DFT results

Task: estimate the r2SCAN result for TiAlC2 (P4/mmm).
Answer: volume per atom 10.0 Å³/atom

Q: What does r2SCAN give for ordered CaSnAs0.5P0.5 (P4mm)?
A: The phonon resistivity ρph perpendicular to c at T = 300 K is 22.46 μΩ cm, the phonon contribution to the c-axis resistivity at 300 K is 149.9 μΩ cm, the electron-phonon coupling constant λ is 0.483 and the electronic mean free path ℓ at 300 K is 8.325 nm.

Q: What does PBEsol give for ordered In0.2Al0.8P0.4Sb0.6 (R3m) (pressurized to 4 GPa)?
A: The lowest zone-center optical phonon frequency (negative if imaginary) is 32.53 cm-1.

Task: estimate the PET-OMat-S (machine-learned potential) result for NiCu4Sn (F-43m).
Answer: polycrystalline longitudinal sound velocity 4.364 km s⁻¹, vt (polycrystal) 1.900 km s⁻¹ and elastic-constant Debye temperature TD 268.4 K

Q: What does HISS give for ordered Sn0.5Ge2.5N4 (F-43m) (+1.6% biaxial (001) strain at constant perpendicular cell length)?
A: The theoretical minimum direct energy gap is 3.519 eV.

Q: What does r2SCAN give for Cd3Te2Cl2 (I213) (with the lattice vectors of Hg3Te2Cl2)?
A: The lowest zone-center optical phonon frequency (negative if imaginary) is 24.00 cm-1, the average electronic part of the relative permittivity is 5.537, the static refractive index n(0) averaged over directions is 2.353 and the Δn (ne − no) is 0.000.

Q: What does PBEsol+D3(BJ) give for ordered AlAs0.25Sb0.75 (P-4m2)?
A: The directional harmonic mean hole mass ⟨1/mh*⟩⁻¹ is 0.183 m0.

Task: estimate the PBEsol0 result for orthorhombic tridymite (silica) (C2221) (-2% axial strain in the [001] direction).
Answer: theoretical band gap Eg 8.21 eV
In experiments on unstrained SiO2 (amorphous, fused silica), the band gap is 8.9 eV.

Q: What does PET-OMAD-S (machine-learned potential) give for ordered ZnYCuAs1.5P0.5 (Cm) (remark: without LO-TO splitting)?
A: The highest phonon wavenumber at q = 0 (without LO–TO splitting) is 292 cm-1.

Task: estimate the PBEsol result for TaCr2Mn (F-43m) (biaxially strained by +2.4% in the (111) plane) (remark: without LO-TO splitting).
Answer: highest phonon wavenumber at q = 0 (without LO–TO splitting) 280 cm-1

Task: estimate the PBE0 result for ordered In0.25Al0.75Sb (P3m1) (+3% biaxial (11-20) strain at constant perpendicular cell length).
Answer: theoretical minimum direct energy gap 1.578 eV, energy relative to the unstrained structure 21.15 meV per atom and mean biaxial stress (tension positive) 3.462 GPa

Task: estimate the r2SCAN result for CoCu5 (P4/mmm).
Answer: net magnetic moment μ 0.31 μB/atom

Task: estimate the PBEsol result for ordered In0.25Ga0.75As0.25Sb0.75 (Pm).
Answer: vt (polycrystal) 2.200 km s⁻¹ and elastic-constant Debye temperature TD 238.8 K

Q: What does B1WC give for In2Ga2PSb3 (Cm) (at 3 GPa)?
A: The theoretical minimum direct energy gap is 0.909 eV.

Q: What does HSE12s give for Sr2RuInO6 (Fm-3m) (remark: not the ground state)?
A: The theoretical band gap Eg is 2.98 eV.

Q: What does PET-OMat-S+D3(BJ) (machine-learned potential) give for Ge5C3 (I-42m)?
A: The K0 is 136 GPa.